* CoGeNS2 in Pc: r2SCAN+rVV10 (remark: the magnetic order is undecided) largest atomic moment 0.15 μB, magnetisation 0.00 T, size of the spin polarisation at Fermi level 23 %, lead of parallel spins over the best other order 0.0 meV per magnetic atom
* MoNi3As3 in Pmmn: r2SCAN+rVV10 (remark: the magnetic order is undecided) largest atomic moment 0.54 μB, magnetisation 0.00 T, size of the spin polarisation at Fermi level 0.00 %, lead of parallel spins over the best other order -2 meV per magnetic atom
* ZrCoNi2P in Pmm2: r2SCAN+rVV10 (remark: the magnetic order is undecided) largest atomic moment 2.01 μB, magnetisation 0.43 T, size of the spin polarisation at Fermi level 36 %
* CoRhAs in Pnma: r2SCAN largest atomic moment 1.63 μB, magnetisation 0.00 T, size of the spin polarisation at Fermi level 0.00 %, lead of parallel spins over the best other order -10 meV per magnetic atom
* SrFeSiO4 in Pnma: r2SCAN+U (remark: the magnetic order is undecided) largest atomic moment 3.53 μB, magnetisation 0.00 T, lead of parallel spins over the best other order -0.7 meV per magnetic atom
* Cu2OF2 in C2/c: r2SCAN+U+rVV10 largest atomic moment 0.70 μB, magnetisation 0.00 T, lead of parallel spins over the best other order -32 meV per magnetic atom
* Hf2B in P-3m1: r2SCAN largest atomic moment 0.05 μB, magnetisation 0.00 T, size of the spin polarisation at Fermi level 0.00 %, lead of parallel spins over the best other order -35 meV per magnetic atom
* Rh3Si in I-4: r2SCAN (remark: the magnetic order is undecided) largest atomic moment 0.25 μB, magnetisation 0.12 T, size of the spin polarisation at Fermi level 3 %, lead of parallel spins over the best other order 0.9 meV per magnetic atom
* Ag2BiSnO6 in C2: r2SCAN largest atomic moment 0.30 μB, magnetisation 0.00 T, lead of parallel spins over the best other order -26 meV per magnetic atom
* TiNbMnNi in F-43m: r2SCAN largest atomic moment 0.76 μB, magnetisation 0.00 T, size of the spin polarisation at Fermi level 0.00 %, lead of parallel spins over the best other order -32.7 meV per magnetic atom
* BaAu2NbS4 in P1: r2SCAN largest atomic moment 0.26 μB, magnetisation 0.00 T, size of the spin polarisation at Fermi level 0.00 %
* FeMo3O6 in Pc: r2SCAN+U largest atomic moment 3.83 μB, magnetisation 0.20 T, lead of parallel spins over the best other order -201 meV per magnetic atom